{"compound": "InTe-II", "system": "indium-site aluminum (Al_In), 1 in 16", "method": "HSE06", "substitution energy [eV]": 0.18}
{"compound": "CaTlBr3", "system": "calcium-site indium (In_Ca) in a sheet, 1 in 6", "method": "r2SCAN", "substitution energy [eV]": 4.71}
{"compound": "Ba2NiSi3", "space_group": "P-62m", "system": "silicon-site gallium (Ga_Si) (site 1 of 2), 1 in 18", "method": "HSE06", "substitution energy [eV]": 0.22}
{"compound": "RhHg2", "space_group": "P4/mmm", "system": "mercury-site zinc (Zn_Hg), 1 in 16", "method": "r2SCAN", "substitution energy [eV]": -0.24}